Simulation summary

K4Ni3O6 in P1 | r2SCAN+U | C24: -1.3 GPa | C25: 1.0 GPa | C26: -13.3 GPa | C34: 2.8 GPa | C35: 6.3 GPa | C36: 5.8 GPa
Y4Ir4Ga in C2/m | r2SCAN | C11: 162 GPa | C12: 93.7 GPa | C13: 113 GPa | C22: 168 GPa | C23: 106 GPa | C33: 159 GPa
manganese diboride in Pmmn | r2SCAN | C11: 447 GPa | C12: 162 GPa | C13: 70.3 GPa | C22: 438 GPa | C23: 62.9 GPa | C33: 790 GPa
Sr2NiZn3 in Pmm2 | r2SCAN | C44: 14.9 GPa | C55: 18.6 GPa | C66: 18.4 GPa
Zn2GaV3O11 in P-1 | r2SCAN | C44: 43.2 GPa | C55: 33.8 GPa | C66: 41.3 GPa | C14: -2.7 GPa | C15: 4.2 GPa | C16: -7.3 GPa
Sr2TiNbO6 in P4/mmm | r2SCAN+U | C11: 367 GPa | C12: 97.7 GPa | C13: 99.2 GPa | C33: 356 GPa | C44: 92.6 GPa | C66: 92.5 GPa
GeTe in Cmcm | r2SCAN+rVV10 (remark: elastically unstable) | C44: 13.5 GPa | C55: 76.8 GPa | C66: -1.2 GPa
Ag2In in C2/c | r2SCAN | C46: 0.0 GPa
Na2Sn2S3 in Cm | r2SCAN+rVV10 | C11: 51.4 GPa | C12: 15.8 GPa | C13: 16.1 GPa | C22: 55.6 GPa | C23: 13.6 GPa | C33: 37.7 GPa
Ba2AgIn in P2_1/m | r2SCAN | C11: 39.2 GPa | C12: 12.0 GPa | C13: 17.4 GPa | C22: 47.9 GPa | C23: 15.3 GPa | C33: 34.4 GPa
Sr3OTe2 in C2/c | r2SCAN+rVV10 | C46: 0.5 GPa
CsCd(SCN)3 in P2_1/c | r2SCAN | C44: 6.2 GPa | C55: 5.2 GPa | C66: 9.0 GPa | C15: 4.5 GPa | C25: -1.8 GPa | C35: 0.3 GPa